Simulation summary

Within r2SCAN, NiMnCrNbTi [P21/m] is found to have a calculated density of 7.36 g/cc, a formation energy with respect to competing phases of 62 meV atom⁻¹, a crystal binding energy relative to isolated atoms of 4.61 eV per atom and a density of states at the Fermi energy of 0.50 per eV per atom.
Within HSE06, CoSiO4 [I-4] is found to have a largest atomic magnetic moment of 3.17 Bohr magnetons, a magnetisation μ_0M of 0.00 T and a ferromagnetic stabilization energy relative to the lowest competing magnetic order of -22 meV per magnetic atom.
The (001) surface of Cr2Se2IBr [Pmm2] was studied in r²SCAN+rVV10, where its γ_surf equals 0.13 J/m^2.
Within r2SCAN, BiPbAlGaMgLi [P-1] is found to have a calculated density of 6.11 g/cc, a formation energy with respect to competing phases of 74 meV atom⁻¹, a crystal binding energy relative to isolated atoms of 2.67 eV per atom and a density of states at the Fermi energy of 0.20 per eV per atom.